DFT results

DFT-HSE06 gives (V_O + H) near the interface of amorphous SiO2 with overlying orthorhombic Hf0.5Zr0.5O2(100) (distance from interface 1 into the amorphous SiO2: 0.6 Å) (remark: one site in one model; the passivant doesn't stay bonded at the defect; this method missed its lab check) an isotropic H-1 hyperfine coupling of the atom with the most spin (charge state 0) of 1419.9 MHz.
DFT-HSE06 gives Si on Ga's site with added H near the interface of Al2O3 on GaN(0001) (interface 1 (Al2O3 on Ga-polar GaN(0001)), 0.9 Å into the GaN) (remark: one site in one model; the passivant doesn't stay bonded at the defect; this method missed its lab check) an isotropic H-1 hyperfine coupling of the atom with the most spin (charge state +1) of 1263.3 MHz.